We ran DFT-r2SCAN on Na5Cu3P4O16 [P-1] and found that its copper 3d occupation number per atom is 9.1, its centroid of the occupied Cu 3d PDOS (EF = 0) is -2.65 eV, its phosphorus 3p occupation number per atom is 1.1, its centroid of the occupied P 3p PDOS (EF = 0) is -5.53 eV, its oxygen 2p occupation number per atom is 5.1 and its centroid of the occupied O 2p PDOS (EF = 0) is -3.41 eV.
When WLa2N4 [Fddd] is calculated with DFT-r2SCAN, the zz component of the N electric-field-gradient tensor in its principal axis system is -2.22 ×10²¹ V/m², the N-site field-gradient asymmetry parameter is 0.51, the magnitude of e²qQ/h at the N site is 1.10 MHz and the highest zero-field quadrupole resonance frequency of the N nuclei is 0.965 MHz.
When Al3Fe4Ge [P4/mmm] is calculated with DFT-r2SCAN, the germanium 4p occupation number per atom is 2.9 and the centroid of the occupied Ge 4p PDOS (EF = 0) is -4.98 eV.
We ran DFT-r2SCAN on Mn4YS8 [R-3m] and found that its zz component of the Y electric-field-gradient tensor in its principal axis system is -6.31 ×10²¹ V/m² and its Y-site field-gradient asymmetry parameter is 0.00.